A neutral Ir vacancy in YIrZn (space group Cmcm) (36-atom cell, from the pure elements) was studied in PBEsol, where its E_f equals 1.57 eV. Within PBEsol, Bi8O8Te3S (space group P4/mmm) is found to have a cell volume per atom of 19.3 Å^3/atom. Within PBEsol, NiSr3Ca (space group Fmm2) is found to have a D(E) averaged from about 0.4 eV below to about 0.4 eV above EF of 0.705 states/eV per atom. SrSiBi2O8 (space group P-3) was studied in PBEsol, where its formation energy equals -1.54 eV atom⁻¹.